Task: estimate the rev-vdW-DF2 result for an adsorbed H atom on Si-terminated tetragonal WSi2(112) in the presence of preadsorbed Cl (4.8 atoms nm⁻²) (cell cross-section 1.24 nm^2).
Answer: net charge of the adsorbed species by Bader analysis -0.28 e, change in surface work function after adsorption -0.04 eV and highest-frequency harmonic mode of the adsorbate 1857 cm⁻¹

Q: What does rev-vdW-DF2 give for atomic chlorine adsorbed on the Si-terminated (10-12) surface of TaSi2 with 17.7 preadsorbed tantalum atoms per nm² (cell cross-section 1.53 nm^2) (remark: the surface itself rearranges; an adsorbed state may be short-lived; the layer has a lower arrangement that the search missed)?
A: The net charge of the adsorbed species by Bader analysis is -0.67 e, the change in surface work function after adsorption is 0.03 eV and the highest-frequency harmonic mode of the adsorbate is 257 cm⁻¹.

Task: estimate the rev-vdW-DF2 result for CH3CH(CH3)OH on C2H5-precovered Ru(0001) (4.9 C2H5/nm²) (cell cross-section 1.02 nm^2) (remark: the layer has a lower arrangement that the search missed; the search may have missed a lower arrangement of the layer).
Answer: net charge of the adsorbed species by Bader analysis -0.01 e, change in surface work function after adsorption -0.35 eV and highest-frequency harmonic mode of the adsorbate 3442 cm⁻¹

Q: What does r²SCAN+rVV10 give for CHF3 adsorbed at the bare (110) facet of InP (adsorbed as the whole molecule, 0.68 per square nanometre)?
A: The net charge of the adsorbed species by Bader partitioning is -0.04 e and the vacuum energy level shift on adsorption is -0.04 eV.

Task: estimate the rev-vdW-DF2 result for OH adsorbed on (111)-oriented iridium after prior adsorption of 1.9 C₅H₅ groups per nm² (cell cross-section 1.61 nm^2) (remark: the layer has a lower arrangement that the search missed).
Answer: net charge of the adsorbed species by Bader analysis -0.48 e, change in surface work function after adsorption 0.09 eV and highest-frequency harmonic mode of the adsorbate 3612 cm⁻¹

Q: What does rev-vdW-DF2 give for the Si3H8 adsorbate on the Si termination of CoSi2(111) with an existing PF3 adlayer (1.8 PF3 nm⁻²) (cell cross-section 1.12 nm^2)?
A: The net charge of the adsorbed species by Bader analysis is -0.03 e, the change in surface work function after adsorption is -0.07 eV and the highest-frequency harmonic mode of the adsorbate is 2162 cm⁻¹.

Q: What does rev-vdW-DF2 give for AlH(CH3)2 adsorbed on Al-terminated θ-CuAl2(001) precovered with 2.2 Me-amd per nm² (1.83 nm² cell, Me-amd: N,N'-dimethylacetamidinate) (remark: the layer has a lower arrangement that the search missed)?
A: The net charge of the adsorbed species by Bader analysis is -0.54 e, the change in surface work function after adsorption is 0.20 eV and the highest-frequency harmonic mode of the adsorbate is 3021 cm⁻¹.

Q: What does r²SCAN+rVV10 give for CoCp(CO)2 adsorbed on Ge(100)-(2×1), with one OH and one H on each dimer, and every OH on the same side of the row (adsorbed as the whole molecule, 0.78 per square nanometre) (remark: at best metastable, as a reacted form is lower in r2SCAN+rVV10)?
A: The net charge of the adsorbed species by Bader partitioning is 0.03 e and the vacuum energy level shift on adsorption is -0.23 eV.

Task: estimate the rev-vdW-DF2 result for SiH3N(CH3)2 adsorbed at 4.0 PF3 nm⁻² precoverage on the Si-terminated tetragonal MoSi2(112) surface (cell cross-section 1.24 nm^2) (remark: the surface itself rearranges; the layer rearranges into a lower form than its reference; an adsorbed state may be short-lived; the layer has a lower arrangement that the search missed; the search may have missed a lower arrangement of the layer).
Answer: net charge of the adsorbed species by Bader analysis 0.16 e, change in surface work function after adsorption -0.69 eV and highest-frequency harmonic mode of the adsorbate 3035 cm⁻¹

Task: estimate the rev-vdW-DF2 result for HfBr2 adsorbed on the Si-terminated HfSi(210) surface (b < c < a).
Answer: net charge of the adsorbed species by Bader analysis 0.03 e, ΔΦ upon adsorption (1 adsorbate per 1.07 nm²) -0.11 eV and highest-frequency harmonic mode of the adsorbate 214 cm⁻¹

Task: estimate the rev-vdW-DF2 result for SiH3SiH2SiH2 adsorbed on Si-terminated PtSi(011) (axes b < a < c) precovered with 6.3 Cl per nm² (1.58 nm² cell).
Answer: net charge of the adsorbed species by Bader analysis 0.59 e, change in surface work function after adsorption -0.30 eV and highest-frequency harmonic mode of the adsorbate 2183 cm⁻¹

Q: What does rev-vdW-DF2 give for a Si2Cl6 adsorbate on Si-terminated NbSi2(10-12) bearing 5.2 I atoms nm⁻² (cell cross-section 1.53 nm^2)?
A: The net charge of the adsorbed species by Bader analysis is -0.04 e, the change in surface work function after adsorption is -0.11 eV and the highest-frequency harmonic mode of the adsorbate is 591 cm⁻¹.

Task: estimate the rev-vdW-DF2 result for HfHF on Hf/N-terminated HfN(100).
Answer: net charge of the adsorbed species by Bader analysis -0.37 e, ΔΦ upon adsorption (1 adsorbate per 1.03 nm²) 0.17 eV and highest-frequency harmonic mode of the adsorbate 1288 cm⁻¹

Q: What does r²SCAN+rVV10 give for OH adsorbed on hydroxylated monoclinic ZrO2(001), with 7.5 bridging OH per nm² (adsorbed as the whole molecule, 0.93 per square nanometre)?
A: The net charge of the adsorbed species by Bader partitioning is -0.40 e, the vacuum energy level shift on adsorption is -0.11 eV and the size of the Hirshfeld-partitioned spin moment on the adsorbed species is 0.44 Bohr magnetons.

Q: What does rev-vdW-DF2 give for adsorbed CH2 on Mo(110) with preadsorbed Br at 6.2 atoms/nm² (cell cross-section 1.12 nm^2)?
A: The net charge of the adsorbed species by Bader analysis is -0.75 e, the change in surface work function after adsorption is -0.04 eV and the highest-frequency harmonic mode of the adsorbate is 2991 cm⁻¹.

Q: What does r²SCAN+rVV10 give for OH on O-precovered Pt(111) (quarter monolayer, fcc hollows, 2×2 periodicity) (adsorbed as the whole molecule, 0.94 per square nanometre) (remark: the program warned about an electronic state)?
A: The net charge of the adsorbed species by Bader partitioning is -0.38 e, the Φ(with adsorbate) − Φ(without adsorbate) is 0.10 eV and the size of the Hirshfeld-partitioned spin moment on the adsorbed species is 0.00 Bohr magnetons.